hexagonal Sr16Cu15Pd (P-6m2) / rev-vdW-DF2 / N(E) within ~0.4 eV of E_F: 0.581 states/eV per atom
hexagonal BaAg4Zn (P-6m2) / DFT (PBEsol) / N(E) within ~0.4 eV of E_F: 0.424 states/eV per atom / Hill-averaged shear modulus G_H: 24.88 GPa / Young's modulus E in the Hill approximation: 66.70 GPa / elastic tensor component C11: 98.66 GPa / elastic tensor component C12: 47.95 GPa / elastic tensor component C13: 54.99 GPa
La5Pt2Sn (Fmmm), Sr substituting for La (3-fold site), 1 in 20 / r²SCAN+rVV10 / N(E) within ~0.4 eV of E_F: 0.911 states/eV per atom
Sb3Se4 (R-3m) / rVV10 / N(E) within ~0.4 eV of E_F: 0.445 states/eV per atom